First-principles data

r2SCAN on r2SCAN+rVV10 geometries run on amorphous Si42C10O64 cell representing H-free SiOC with 9 at.% C, reaction Si-C + HCl → Si-Cl + H-C of one molecule with one Si-C bond, at one 1.89 Å bond picked as typical, with the attacked Si bonded to 2 O and 2 C, and the leaving C to 4 Si at angles of 84°, 103° and 112° to the bond (remark: barely checked against measurements; the glass is a bond-switching model; other bonds change too; probably about 0.2 eV too low, to judge by coupled cluster on molecules) finished: E_TS (vs. free gas + empty glass) = 4.54 eV, activation energy relative to the molecule's lowest-energy state next to the bond = 2.72 eV
rev-vdW-DF2 on r2SCAN+rVV10 geometries run on amorphous Zn2SiO4, reaction Zn-O + HF → Zn-F + H-O of one molecule with one Zn-O bond, at one 1.95 Å bond picked as typical, with the attacked Zn bonded to 4 O, and the leaving O to 1 Si and 2 Zn at angles of 109° and 135° to the bond (remark: barely checked against measurements; a learned potential made the glass; other bonds change too; probably about 0.2 eV too low, to judge by coupled cluster on molecules; the search is unsure in glasses with a metal; the attacked bond doesn't fully break; a higher saddle may lie on the way) finished: E_TS (vs. free gas + empty glass) = 0.87 eV
r2SCAN+rVV10 run on amorphous Hf2Si2O5N2 network, reaction Hf-O + H2 → Hf-H + H-O of one molecule with one Hf-O bond, at one 2.17 Å bond picked as typical, with the attacked Hf bonded to 6 O and 1 N, and the leaving O to 1 Si and 2 Hf at angles of 98° and 121° to the bond (remark: barely checked against measurements; a learned potential made the glass; other bonds change too; probably about 0.2 eV too low, to judge by coupled cluster on molecules; the search is unsure in glasses with a metal; the attacked bond doesn't fully break) finished: E_TS (vs. free gas + empty glass) = 1.85 eV
r2SCAN+rVV10 run on amorphous GeSe network, reaction Ge-Ge + NH3 → Ge-NH2 + H-Ge of one molecule with one Ge-Ge bond, at one 2.5 Å bond picked for a low transition state, with the attacked Ge bonded to 4 Ge, and the leaving Ge to 3 Se and 1 Ge at angles of 92°, 93° and 148° to the bond (remark: barely checked against measurements; a learned potential made the glass; probably about 0.2 eV too low, to judge by coupled cluster on molecules; a higher saddle may lie on the way) finished: E_TS (vs. free gas + empty glass) = 1.36 eV, activation energy relative to the molecule's lowest-energy state next to the bond = 0.87 eV
r2SCAN+rVV10 run on OH/NH-terminated β-Si3N4(0001) (6.0 OH/nm², 6.0 NH/nm²), etch step (*N)2(*NH)Si(OH) + HF(g) + NH3(g) → (*N)2SiF(OH)···*NH2 + NH3(g) (HF adding across the Si-N back bond (to *NH), with NH3 as the proton's relay), 1.50 nm² cell (remark: this method missed its lab check on barriers; a higher saddle may lie on the way; a lower path may exist; the saddle covers only a later part of the step; the surface is metastable, as it has a lower form) finished: TS energy relative to isolated reactants = 0.02 eV
HSE06-D3(BJ)//r2SCAN+rVV10 run on 2×1-reconstructed Si0.5Ge0.5(100) surface, one Cl per dimer atom, etch step (*Ge)2SiCl2 + Cl(g) → (*Ge)SiCl3 + *Ge• (Cl• breaking the Si-Ge back bond, from the Si side; once the site has reacted with 1 Cl2), at a site where one Si atom starts bonded to Cl at 2.03, Cl at 2.09, Ge at 2.37, Ge at 2.43 Å, 1.22 nm² cell (remark: this method missed its lab check on barriers; a higher saddle may lie on the way; includes the strain of a crowded layer; one random arrangement of the alloy; semilocal DFT tends to lower or remove radicals' barriers; the path was followed in a higher electronic state; the saddle covers only a later part of the step; the saddle may be that of another motion; without the halogen atom's spin-orbit coupling) finished: transition state energy with respect to the separated reactants = -0.28 eV
r2SCAN+rVV10 run on amorphous WO3 network, reaction W-O + H2S → W-SH + H-O of one molecule with one W-O bond, at one 1.93 Å bond picked as typical, with the attacked W bonded to 6 O, and the leaving O to 2 W at an angle of 109° to the bond (remark: barely checked against measurements; a learned potential made the glass; its cells are open ones, with large voids; probably about 0.2 eV too low, to judge by coupled cluster on molecules; the search is unsure in glasses with a metal; the attacked bond doesn't fully break; a higher saddle may lie on the way) finished: E_TS (vs. free gas + empty glass) = 0.64 eV, activation energy relative to the molecule's lowest-energy state next to the bond = 1.15 eV
r2SCAN on r2SCAN+rVV10 geometries run on amorphous SiOₓ with x = 1.5 (modelled as Si44O66), reaction Si-Si + H2 → Si-H + H-Si of one molecule with one Si-Si bond, at one 2.36 Å bond picked for a low transition state and for a low product, with the attacked Si bonded to 2 O and 2 Si, and the leaving Si to 2 O and 2 Si at angles of 100°, 101° and 108° to the bond (remark: barely checked against measurements; the glass is a bond-switching model; other bonds change too; probably about 0.2 eV too low, to judge by coupled cluster on molecules; the highest of 2 saddles) finished: E_TS (vs. free gas + empty glass) = 1.85 eV, activation energy relative to the molecule's lowest-energy state next to the bond = 1.43 eV
rev-vdW-DF2 on r2SCAN+rVV10 geometries run on amorphous TiSi2O6 network, reaction Ti-O + NH3 → Ti-NH2 + H-O of one molecule with one Ti-O bond, mean over 3 typical bonds (remark: barely checked against measurements; a learned potential made the glass; probably about 0.2 eV too low, to judge by coupled cluster on molecules; the search is unsure in glasses with a metal; at some sites the attacked bond doesn't fully break; at some sites a higher saddle may lie on the way) finished: E_TS (vs. free gas + empty glass) = 1.16 eV
PBE0-D3(BJ) on r2SCAN+rVV10 geometries run on amorphous Si30B8O72 (borosilicate glass, 4 B : 15 Si), reaction Si-O + HCl → Si-Cl + H-O of one molecule with one Si-O bond, mean over 3 typical bonds (remark: barely checked against measurements; the glass is a bond-switching model; probably about 0.2 eV too low, to judge by coupled cluster on molecules) finished: E_TS (vs. free gas + empty glass) = 1.55 eV, activation energy relative to the molecule's lowest-energy state next to the bond = 1.62 eV
r2SCAN+rVV10 run on organosilicate glass (SiCOH) with one methyl group to three Si (modelled as Si30C10O55H30), reaction Si-O + H2S → Si-SH + H-O of one molecule with one Si-O bond, mean over 3 typical bonds (remark: barely checked against measurements; the glass is a bond-switching model; probably about 0.2 eV too low, to judge by coupled cluster on molecules; at some sites the attacked bond doesn't fully break) finished: E_TS (vs. free gas + empty glass) = 2.04 eV, activation energy relative to the molecule's lowest-energy state next to the bond = 2.33 eV
PBE0-D3(BJ) on r2SCAN+rVV10 geometries run on amorphous La2Si2O7 network, reaction Si-O + HF → Si-F + H-O of one molecule with one Si-O bond, at one 1.66 Å bond picked as typical, with the attacked Si bonded to 4 O, and the leaving O to 2 Si at an angle of 118° to the bond (remark: barely checked against measurements; a learned potential made the glass; other bonds change too; probably about 0.2 eV too low, to judge by coupled cluster on molecules; the search is unsure in glasses with a metal; the highest of 2 saddles; the attacked bond doesn't fully break) finished: E_TS (vs. free gas + empty glass) = 0.79 eV
rev-vdW-DF2//r2SCAN+rVV10 run on 4H-SiC(0001), otherwise H-terminated, reaction PH3(g) → PH2* + H* (dissociative adsorption) at two neighbouring top atoms (bare Si and bare Si), 0.98 nm² cell (remark: r2SCAN+rVV10 missed its lab check on barriers; a spin crossing wasn't calculated; its electronic state is in doubt) finished: E_TS relative to separated reactants = -1.08 eV
RPBE//r2SCAN+rVV10 run on hydroxylated monoclinic HfO2(-111) surface with terminal and bridging OH densities of 2.3 and 2.3 nm⁻², respectively, reaction Co(CO)3(NO) → Co(CO)2(NO)* + CO (neutral ligand's displacement), 1.31 nm² cell (remark: not checked against measurements; a higher saddle may lie on the way) finished: E_TS relative to separated reactants = 1.80 eV, reverse activation barrier measured from the adsorbed final state = 0.14 eV
r2SCAN+rVV10 run on Ge(110) with one H on each top Ge atom, etch step (*Ge)(*GeH)2GeI + I(g) → (*GeH)2GeI2 + *Ge• (I• breaking the Ge-Ge back bond), 1.36 nm² cell (remark: this method missed its lab check on barriers; semilocal DFT tends to lower or remove radicals' barriers; without the halogen atom's spin-orbit coupling) finished: transition state energy with respect to the separated reactants = -0.15 eV
rev-vdW-DF2//r2SCAN+rVV10 run on hydroxylated hexagonal La2O3(0001) surface with 10.0 OH/nm², reaction O-H* + TaCl5 → O-TaCl4* + HCl (first ligand exchange), 1.20 nm² cell (remark: r2SCAN+rVV10 missed its lab check on barriers; a higher saddle may lie on the way; the saddle covers only a later part of the step; the saddle may be that of another motion) finished: E_TS relative to separated reactants = -2.22 eV